Computed values

Crystal & Space group & System & Method & Result \\
\hline
Cd5S4Se & R3m & at 8 GPa & LDA & calculated E$_{g}$ (direct) 0.748 eV \\
rhombohedral Hf$_{2}$BSe & R3m & - & PBEsol & electron-phonon resistivity at 300 K 32.0 micro-ohm cm \\